According to r²SCAN+U, V4O9 (#62) has an interband ε2 (0.5 eV) of 1.3, an interband ε2 (0.75 eV) of 0.68, an interband ε2 (1 eV) of 2.4, an interband ε2 (1.25 eV) of 3.5, an interband ε2 (1.5 eV) of 2.2 and an interband ε2 (2 eV) of 1.6.